Computed values

monoclinic CoFeP₂ in P2₁/m, no. 11 / r²SCAN (remark: metallic, and in good metals electrons carry most of the heat) / bulk over shear modulus: 1.51 / longitudinal sound speed: 7.86 km/s / transverse sound speed: 4.66 km/s / mean sound speed: 5.16 km/s / Debye temperature: 687 K / minimum lattice thermal conductivity: 1.9 W/(m K)
tetragonal Cs₂F₅NiOTl in I4mm, no. 107 / r2SCAN+U / electron mass (in the ab plane): 0.82 m_e / electron mass (along c): 0.46 m_e